First-principles data

With TM, we obtain for orthorhombic MoTa3Si2 (Fmm2) a density of states within about 0.2 eV of the Fermi level of 0.773 states/eV per atom. Calculations on rhombohedral CSe2 (R-3c) (under 1 GPa pressure) with HSE06+D3 yield a volume of 28.5 Å³ per atom. Calculations on tetragonal PtRu (P4/mmm) with PBEsol+SOC yield a calculated band gap of 0.00 eV. With N12, we obtain for orthorhombic InAu3Sb2 (Cmcm) ([100] axis strained uniaxially by -1%) a reflectance at 589 nm of 78.42 %, a refractive index at 589 nm of 1.762, an extinction coefficient at 589 nm of 5.002, a refractive index at 193 nm of 0.901 and an extinction coefficient at 193 nm of 1.863.